Simulation summary

monoclinic ordered Ge0.8Si0.2 (C2/m), neutral Si antisite on the Ge site (SiGe) (site 2 of 4), simulation box of 30 atoms | LDA | average outward displacement of the defect's nearest neighbors: -0.038 Å | largest displacement magnitude among host-lattice atoms: 0.039 Å
NbSiC2 (R3m), neutral Si vacancy, 28-atom cell | PBE | average outward displacement of the defect's nearest neighbors: 0.368 Å | largest displacement magnitude among host-lattice atoms: 0.411 Å
rhombohedral ordered Mg0.5Cd0.5SnO3 (R3), neutral Sn-site vacancy (VSn) (site 2 of 2), simulation box of 40 atoms | PBEsol | average outward displacement of the defect's nearest neighbors: 0.207 Å | largest displacement magnitude among host-lattice atoms: 0.281 Å
rock-salt cesium fluoride (Fm-3m), neutral Cs-site vacancy (VCs), simulation box of 32 atoms | PBEsol | average outward displacement of the defect's nearest neighbors: 0.182 Å | largest displacement magnitude among host-lattice atoms: 0.183 Å